{"compound": "CsKNa2Te2", "space_group": "P4mm", "method": "DFT (PBEsol)", "elastic stiffness c13 [GPa]": 13.56, "elastic stiffness c33 [GPa]": 24.44, "elastic stiffness c44 [GPa]": 6.37, "Poisson's ratio (Hill)": 0.300, "speed of sound (longitudinal, polycrystalline) [km/s]": 2.803, "polycrystalline transverse sound velocity [km/s]": 1.497}
{"compound": "tetragonal LuSi₂NbO₈", "space_group": "I4̄, no. 82", "method": "DFT (PBEsol)", "elastic stiffness c13 [GPa]": 144.8, "elastic stiffness c33 [GPa]": 306.8, "elastic stiffness c44 [GPa]": 82.04, "Poisson's ratio (Hill)": 0.307, "speed of sound (longitudinal, polycrystalline) [km/s]": 7.544, "polycrystalline transverse sound velocity [km/s]": 3.983}
{"compound": "Ca2BiIO6", "space_group": "R3", "method": "GAM", "elastic stiffness c13 [GPa]": 29.80, "elastic stiffness c33 [GPa]": 75.28, "elastic stiffness c44 [GPa]": 25.81, "Poisson's ratio (Hill)": 0.284, "speed of sound (longitudinal, polycrystalline) [km/s]": 4.236, "polycrystalline transverse sound velocity [km/s]": 2.325}
{"compound": "hexagonal ordered Rb₀.₅Cs₀.₅YS₂", "space_group": "P6̄m2, no. 187", "method": "DFT (PBEsol)", "elastic stiffness c13 [GPa]": 25.70, "elastic stiffness c33 [GPa]": 87.05, "elastic stiffness c44 [GPa]": 26.29, "Poisson's ratio (Hill)": 0.249, "speed of sound (longitudinal, polycrystalline) [km/s]": 4.542, "polycrystalline transverse sound velocity [km/s]": 2.624}
{"compound": "Cd4ZnSe5", "space_group": "I-4m2", "method": "DFT (PBEsol)", "elastic stiffness c13 [GPa]": 47.69, "elastic stiffness c33 [GPa]": 69.07, "elastic stiffness c44 [GPa]": 24.28, "Poisson's ratio (Hill)": 0.356, "speed of sound (longitudinal, polycrystalline) [km/s]": 3.707, "polycrystalline transverse sound velocity [km/s]": 1.751}
{"compound": "tetragonal NaAu₂Cl₃", "space_group": "I4/mmm, no. 139", "method": "hybrid DFT (HSE06)", "remark": "doubtful: it relaxed to a cell whose proportions differ from the given one's by over 8%", "elastic stiffness c13 [GPa]": 11.07, "elastic stiffness c33 [GPa]": 151.8, "elastic stiffness c44 [GPa]": 1.59, "Poisson's ratio (Hill)": 0.305}
{"compound": "rhombohedral BaRh₂As", "space_group": "R3̄m, no. 166", "method": "DFT (PBEsol)", "elastic stiffness c13 [GPa]": 39.32, "elastic stiffness c33 [GPa]": 103.2, "elastic stiffness c44 [GPa]": 8.65, "directionally averaged bare plasma frequency [eV]": 3.742, "ωp (basal plane) [eV]": 4.269, "Drude ħω_p (c-axis component) [eV]": 2.357}
{"compound": "tetragonal LiZnAsO₄", "space_group": "I4̄, no. 82", "method": "DFT (PBEsol)", "elastic stiffness c13 [GPa]": 53.36, "elastic stiffness c33 [GPa]": 75.28, "elastic stiffness c44 [GPa]": 35.74, "Poisson's ratio (Hill)": 0.330, "speed of sound (longitudinal, polycrystalline) [km/s]": 4.716, "polycrystalline transverse sound velocity [km/s]": 2.377}
{"compound": "tetragonal RbNiSe₂", "space_group": "I4̄m2, no. 119", "method": "DFT (PBEsol)", "elastic stiffness c13 [GPa]": 24.58, "elastic stiffness c33 [GPa]": 37.21, "elastic stiffness c44 [GPa]": 23.70, "Poisson's ratio (Hill)": 0.238, "speed of sound (longitudinal, polycrystalline) [km/s]": 3.561, "polycrystalline transverse sound velocity [km/s]": 2.089}
{"compound": "tetragonal ordered Hg₀.₂Zn₀.₈Te", "space_group": "I4̄m2, no. 119", "method": "DFT (PBEsol)", "elastic stiffness c13 [GPa]": 39.45, "elastic stiffness c33 [GPa]": 67.01, "elastic stiffness c44 [GPa]": 28.99, "Poisson's ratio (Hill)": 0.307, "speed of sound (longitudinal, polycrystalline) [km/s]": 3.508, "polycrystalline transverse sound velocity [km/s]": 1.852}
{"compound": "trigonal AlPSiS", "space_group": "P3m1, no. 156", "method": "DFT (LDA)", "elastic stiffness c13 [GPa]": 11.86, "elastic stiffness c33 [GPa]": 25.77, "elastic stiffness c44 [GPa]": 6.44, "Poisson's ratio (Hill)": 0.251}
{"compound": "Cs4BeAs2", "space_group": "R-3m", "method": "DFT (PBEsol)", "elastic stiffness c13 [GPa]": 5.93, "elastic stiffness c33 [GPa]": 33.14, "elastic stiffness c44 [GPa]": 4.66, "Poisson's ratio (Hill)": 0.303, "speed of sound (longitudinal, polycrystalline) [km/s]": 2.397, "polycrystalline transverse sound velocity [km/s]": 1.275}